DFT results

We ran r2SCAN+rVV10 on BaZnSe2 (Pnma) and found that its calculated bandgap is 1.95 eV.
When Cu₃Li₅Cs₈Te₈ (P6̄m2) is calculated with HSE06+D3, the formation energy from the elements is -1.00 eV/atom.
We ran r2SCAN on a (001)-oriented Nb₄TaCu₁₅S₂₀ surface (P4̄) (alternative termination) (remark: may be polar) and found that its E_surf is 0.66 J/m².
When ZnSr₂O₃ (C2/c) is calculated with HSE06, the calculated direct band gap is 4.18 eV, the mass density is 5.25 g/cm3 and the decomposition energy (negative if stable) is 13 meV/atom.